{"formula": "Ga3AlN4", "sg": "Cm", "case": "Mg on Ga's site, site 2a at 0.25 0 0.58, in the growth that favours it most", "xc": "r2SCAN with HSE06 band edges", "remark": "further charges may be stable", "defect formation energy at mid-gap [eV]": 0.73}
{"formula": "tetragonal CdRb2CsH5", "sg": "#140", "case": "Cd antisite on the Rb site (Cd_Rb), in equilibrium with the competing phases the host would decompose into", "xc": "r2SCAN with HSE06 band edges", "formation energy E_f of the defect with charge +1 for a Fermi level at the top of the valence band [eV]": -0.59, "formation energy E_f of the defect with charge 0 for a Fermi level at the top of the valence band [eV]": 2.14, "formation energy E_f of the defect with charge -1 for a Fermi level at the top of the valence band [eV]": 4.08}
{"formula": "monoclinic BaSn2O4H2", "sg": "#11", "case": "N substitutional on O (N_O), Wyck. 2e, frac. coords [0.79, 0.25, 0.71]", "xc": "HSE", "remark": "further charges may be stable", "charge-state transition level (+/0) referenced to the VBM [eV]": 0.28, "donor ionization energy (+/0) [eV]": 2.37, "acceptor ionization energy (0/−) [eV]": 0.55, "charge-state transition level (0/−) under the CBM [eV]": 2.10}
{"formula": "orthorhombic ScCuSb2S5", "sg": "#36", "case": "Zr substitutional on Sc (Zr_Sc), in the growth regime where the defect forms most readily", "xc": "r2SCAN+rVV10 with HSE06 band edges", "formation energy E_f of the defect with charge +1 for a Fermi level at the top of the valence band [eV]": -0.65, "formation energy E_f of the defect with charge 0 for a Fermi level at the top of the valence band [eV]": 0.91, "formation energy E_f of the defect with charge -1 for a Fermi level at the top of the valence band [eV]": 2.49}
{"formula": "cubic MgSc3O", "sg": "#221", "case": "neutral Sc vacancy (V_Sc), μ_Sc at the Sc-rich limit", "xc": "r²SCAN", "formation energy before relaxation [eV]": 1.86, "variation of the total magnetic moment [μB]": 0.0}
{"formula": "(011) orthorhombic Sn2Cu2La3 surface", "sg": "#71", "case": "terminated by a half layer of La, with Sn beneath", "xc": "r²SCAN", "γ_surf [J/m²]": 1.2}
{"formula": "(101) orthorhombic In4IrSr surface", "sg": "#51", "case": "terminated by a half layer of In, with Sr beneath", "xc": "r²SCAN", "γ_surf [J/m²]": 0.9}
{"formula": "monoclinic NaYPO4F", "sg": "#12", "case": "Zr substitutional on Y (Zr_Y)", "xc": "HSE", "charge-state transition level (+/0) referenced to the VBM [eV]": 5.30, "donor ionization energy (+/0) [eV]": 2.22, "acceptor ionization energy (0/−) [eV]": 6.99, "charge-state transition level (0/−) under the CBM [eV]": 0.52}
{"formula": "Sr2.2Ba0.8V2O8", "sg": "#166", "case": "random alloy", "xc": "r²SCAN", "remark": "The cell didn't keep the structure that is given, since the atoms of one kind of site moved 0.18 Å together, so its values are those of a distorted form", "average volume per atom [Å³/atom]": 15}
{"formula": "orthorhombic CaSrSi", "sg": "#62", "case": "Li substitutional on Sr (Li_Sr)", "xc": "r2SCAN with HSE06 band edges", "acceptor ionization energy (0/−) [eV]": 0.01, "charge-state transition level (0/−) under the CBM [eV]": 0.84}
{"formula": "kyawthuite (BiSbO4)", "sg": "C2/c", "case": "Bi vacancy", "xc": "r2SCAN with HSE06 band edges", "remark": "further charges may be stable", "ZPL energy for electron capture by the +1 charge state [eV]": 2.81, "relaxation energy E_rel (electron capture, initial charge +1) [eV]": 2.33}
{"formula": "(001) tetragonal Ir6MnW surface", "sg": "#123", "case": "WMnIr2-terminated, with 4 Ir beneath and, on the other side, terminated by 4 Ir, with WMnIr2 beneath", "xc": "r²SCAN", "average surface energy [J/m²]": 3.29, "tensile surface stress averaged over both faces and all in-plane directions [N/m]": 2.7}
{"formula": "andalusite (Al2SiO5)", "case": "O self-interstitial (O_i), in the growth regime where the defect forms most readily", "xc": "r2SCAN with HSE06 band edges", "defect formation energy at mid-gap [eV]": 2.30}
{"formula": "(0001) trigonal In3Pd2 surface", "sg": "#164", "case": "In-terminated, with Pd beneath", "xc": "r²SCAN", "outward shift δz of outer In atoms with respect to mid-slab [Å]": -0.04}
{"formula": "tetragonal Pt3YP", "sg": "#99", "xc": "r²SCAN", "Fermi-level density of states g(E_F) in the presence of SOC [per eV per atom]": 0.41, "atomisation energy per atom including spin-orbit effects [eV per atom]": 5.67}
{"formula": "triclinic C18H15CrNO3", "sg": "#2", "case": "F substitutional on O (F_O), Wyckoff 2i, x = 0.41, y = 0.1, z = 0.03, at equilibrium with the decomposition phases", "xc": "r2SCAN+rVV10 with HSE06 band edges", "formation energy E_f of the defect with charge +1 for a Fermi level at the top of the valence band [eV]": 2.32, "formation energy E_f of the defect with charge 0 for a Fermi level at the top of the valence band [eV]": 3.77, "formation energy E_f of the defect with charge -1 for a Fermi level at the top of the valence band [eV]": 7.27}
{"formula": "α-PbO2-type GeO2", "sg": "Pbcn", "case": "F on O's site", "xc": "DD-RSH-CAM", "charge-state transition level (+/0) referenced to the VBM [eV]": 5.23, "donor ionization energy (+/0) [eV]": 0.02}
{"formula": "Cd3ZnSe4", "sg": "P-43m", "case": "Al on Zn's site, in the growth that favours it most", "xc": "r2SCAN+rVV10 with HSE06 band edges", "defect formation energy at mid-gap [eV]": -0.60}
{"formula": "Pd5AlGe", "sg": "P4/mmm", "case": "(100) surface, ending in Pd3Ge over Pd2Al", "xc": "r²SCAN", "electron work function [eV]": 4.8}
{"formula": "monoclinic ordered Cd0.5Zn0.5Te", "sg": "#8", "xc": "r2SCAN+rVV10", "calculated min. direct gap [eV]": 1.40, "calculated E_g^SOC [eV]": 1.15}
{"formula": "(100) full-Heusler GaVFe2 surface", "case": "terminated by 2 Fe, with VGa beneath", "xc": "r²SCAN", "electron work function [eV]": 4.1}
{"formula": "Tb2Ti2O5S2", "sg": "I4/mmm", "case": "O vacancy, site 8g at 0 0.5 0.1, in the growth that favours it most", "xc": "r2SCAN with HSE06 band edges", "remark": "further charges may be stable", "defect formation energy at mid-gap [eV]": 0.42}
{"formula": "orthorhombic Cs2Te3", "sg": "#36", "case": "F substitutional on Te (F_Te), on the 8b lattice site at 0.25, 0.33, 0.85", "xc": "HSE", "charge-state transition level (+/0) referenced to the VBM [eV]": 0.51, "donor ionization energy (+/0) [eV]": 0.65, "acceptor ionization energy (0/−) [eV]": 0.81, "charge-state transition level (0/−) under the CBM [eV]": 0.36}
{"formula": "YCo3O6", "sg": "C2/m", "xc": "r²SCAN", "minimum Co–O interatomic distance [Å]": 1.91, "minimum Y–O interatomic distance [Å]": 2.27}